First-principles data

Crystal  Case  Theory  Remark  Result
reaction Si2* → 2 Si* on Si-terminated NbSi2(10-12)  -  rev-vdW-DF2  not checked against measurements  ΔrE for separately adsorbed species 0.41 eV
amorphous phosphosilicate with a 1:8 phosphorus-to-silicon atom ratio (represented by Si₃₂P₄O₇₄)  reaction Si-O + NH3 → Si-NH2 + H-O of one molecule with one Si-O bond, single typical site: bond length 1.61 Å, Si under attack with 4 O neighbors, departing O with 2 Si neighbors and a bond angle of 156°  r²SCAN+rVV10  this method missed its lab check on reaction energies; the glass is a bond-switching model; other bonds change too; the attacked bond doesn't fully break  overall reaction energy from the free gas molecule and guest-free glass to the product (negative if downhill) 0.78 eV
clean Ge(001)-2×1, with its top layer of P  reaction 2 P (top layer) → P2(g) + a dimer vacancy (desorption of a group V dimer) at the two atoms of one dimer (bare P and bare P), 2.56 nm² cell  HSE06-D3(BJ)//r²SCAN+rVV10  not checked against measurements; for the first to leave a perfect terrace  reaction energy to the separated products 4.93 eV
clean C54-TiSi₂(001) surface  reaction Ru(acac)2(CO)2 → Ru(acac)2(CO)* + CO* (with further changes of bonds; Ru(acac)2(CO)2 = bis(acetylacetonato)dicarbonylruthenium), 1.57 nm² surface unit cell  rev-vdW-DF2//r²SCAN+rVV10  not checked against measurements; other bonds change too; the slab has a lower form  ΔE, separated reactants → adsorbed products -3.02 eV
amorphous HfO2 with 6.7 OH per nm²  reaction Ru(dmbd)(CO)3 → Ru(dmbd)(CO)2* + CO (Ru(dmbd)(CO)3 = tricarbonyl(2,3-dimethylbutadiene)ruthenium), 1.19 nm² cell  HSE06-D3(BJ)//r²SCAN+rVV10  not checked against measurements; one patch of a glass that a learned potential made; other bonds change too  ΔE, separated reactants → adsorbed products 0.14 eV; overall reaction energy, separated reactants to separated products 0.36 eV; energy of desorption of the volatile product 0.22 eV
reaction acac* → CH3C(CH)O* + CH3CO* on Ni/Si-terminated NiSi(111)  acac: acetylacetonate  rev-vdW-DF2  not checked against measurements  ΔrE for separately adsorbed species -0.45 eV
clean strained Si(001)-(2×1), ε∥ = +1.5%  reaction As (adatom) + Si (top layer) → As (top layer) + Si (adatom) (an adatom's exchange into the top layer), surface cell area 2.44 nm²  rev-vdW-DF2//r²SCAN+rVV10  not checked against measurements; a bare dimer is flat rather than buckled in some state; on this stretched face a flat dimer may be lower  reaction energy (ΔE_rxn) -0.30 eV
reaction Ru(C6H6)(chd)* → Ru(cyclo[CH2CHCHCHCHCH])(C6H6)* + H* on Al-terminated RuAl(100)  chd: 1,3-cyclohexadiene  optB88-vdW//rev-vdW-DF2  this method puts whole depositions too far uphill  ΔrE for separately adsorbed species -1.29 eV
SiCl₂OH(ads) → SiCl₂(ads) + OH(ads) on Si-terminated t-WSi₂(112)  -  rev-vdW-DF2  not checked against measurements  ΔrE for separately adsorbed species -0.19 eV
H-covered Ge(110)  reaction H* + H* → H2(g) (recombinative desorption) at two bonded surface atoms (Ge-H and Sn-H), 1.36 nm² cell  HSE06-D3(BJ)//r²SCAN+rVV10 with a ωB97M-V cluster correction  not checked against measurements; the surface rearranged as it relaxed  reaction energy to the separated products 1.14 eV; reaction energy, final state = products on the surface before desorption 1.06 eV; energy required to desorb the gaseous product 0.08 eV
the reaction CH3C(O)CCHC(CCH)CH(CH)CH2* + O* → CH3C(O)CCHC(CCH)CH(C)CH2* + OH* on Ru(10-15)  -  RPBE//rev-vdW-DF2  not checked against measurements  ΔrE for separately adsorbed species 0.24 eV
surface reaction Al(C₂H₅)Cl_ads → AlCl_ads + C₂H₅_ads on Al₃Ta(110), Al termination  -  rev-vdW-DF2  this method puts whole depositions too far uphill  ΔrE for separately adsorbed species 0.65 eV
amorphous SiO₂ surface with an OH density of 4.1 nm⁻²  reaction [C2H3O2]* + Hf(MeCp)2Me(OMe) → Me* + [C2H3O2]Hf(MeCp)2(OMe) (Hf(MeCp)2Me(OMe) = methoxo(methyl)bis(methylcyclopentadienyl)hafnium) at a full inhibitor layer of acetic acid (bound by AcOH + OH* → C2H3O2* + H2O; 3.4 per nm²), 1.45 nm² surface unit cell  rev-vdW-DF2//r²SCAN+rVV10  not checked against measurements; one patch of a glass that a learned potential made; the separated products may be too high; the slab has a lower form  overall reaction energy, separated reactants to separated products -0.71 eV
bare Si(100), with buckled dimers (p(2×2))  etch step PF3(g) → F (on 1 Si) + PF2 (on 1 Si) (PF3 breaking its P-F bond), 1.18 nm² cell  HSE06-D3(BJ)//r²SCAN+rVV10  not checked against measurements; its electronic state is in doubt  E(product) − E(separated reactants) -1.71 eV
surface reaction CHCHCCHC_ads → CHCCHC_ads + CH_ads over Co(0001)  -  rev-vdW-DF2  not checked against measurements  ΔrE for separately adsorbed species 0.11 eV
Cl/Si₀.₅Ge₀.₅(100)-(2×1) (two Cl per dimer, one on each atom)  reaction BCl3 → BCl2* + Cl* (with further changes of bonds, opening one of the surface's Si-Ge bonds), 1.22 nm² surface unit cell  HSE06-D3(BJ)//r²SCAN+rVV10  not checked against measurements; one random arrangement of the alloy; other bonds change too  ΔE, separated reactants → adsorbed products 0.86 eV
amorphous WO₃ with an OH density of 4.1 nm⁻², as a model of native W oxide  reaction butanal → C4H7O* + H* (as an enolate), 1.46 nm² surface unit cell  HSE06-D3(BJ)//r²SCAN+rVV10  not checked against measurements; one patch of a glass that a learned potential made  ΔE, separated reactants → adsorbed products -0.22 eV
bare Mo(110)  reaction Ti(NMe2)4 → C8H23N4Ti* + H* (by C-H scission; Ti(NMe2)4 = tetrakis(dimethylamido)titanium), 1.12 nm² cell  RPBE//r²SCAN+rVV10  not checked against measurements  energy of the adsorbed products relative to the separated reactants, with surface annealing -0.70 eV
amorphous TiO₂ surface with an OH density of 4.1 nm⁻²  reaction O-H* + HfCl4 → O-HfCl3* + HCl at a full inhibitor layer of 3-hexyne (bound by hexyne + H* → C6H11*; 2.7 per nm²), less one molecule per cell,, 1.46 nm² surface unit cell  HSE06-D3(BJ)//r²SCAN+rVV10  not checked against measurements; one patch of a glass that a learned potential made  ΔE, separated reactants → adsorbed products -1.39 eV
elementary step AlF₂* → AlF* + F* at the Al/Ni-terminated (110) surface of NiAl  -  RPBE//rev-vdW-DF2  this method puts whole depositions too far uphill  ΔrE for separately adsorbed species 0.72 eV
amorphous Ta₂O₅ surface with an OH density of 4.7 nm⁻²  reaction O-[C5H13O2Si]* + MoO2Cl2 → O-MoO2Cl* + [C5H13O2Si]Cl at a full inhibitor layer of trimethoxy(propyl)silane (bound by Si(nPr)(OMe)3 + H* → SiC5H13O2* + CH4O; 1.6 per nm²), less one molecule per cell,, 1.27 nm² surface unit cell  ωB97M-V//r²SCAN+rVV10  not checked against measurements; one patch of a glass that a learned potential made; the separated products may be too high; the slab has a lower form  overall reaction energy, separated reactants to separated products 0.66 eV
the reaction CCH2CHCCCH2CHC* → CCHCH2CCCHCHC* + H* on Ir(111)  -  RPBE//rev-vdW-DF2  not checked against measurements  ΔrE for separately adsorbed species -0.25 eV
OH-containing amorphous SiO₂ (OH/Si molar ratio 1/6, cell composition Si₃₆O₇₅H₆)  reaction Si-OH + H2 → Si-H + H2O of one molecule with one Si-OH bond, one 1.62 Å bond chosen for a low-energy saddle point, first coordination shell 4 O around the attacked Si and 1 H + 1 Si around the leaving O, whose bond angle is 114°  r²SCAN on r²SCAN+rVV10 geometries  the same calculation in r2SCAN+rVV10 missed its lab check on reaction energies; the glass is a bond-switching model  ΔEr (free gas + empty glass → reacted glass + free gaseous byproduct, < 0 if favorable) 1.14 eV
reaction AlCpCl* → AlCl* + (Cp)* on Al-terminated θ-CuAl2(001)  -  RPBE//rev-vdW-DF2  this method puts whole depositions too far uphill  ΔrE for separately adsorbed species 0.26 eV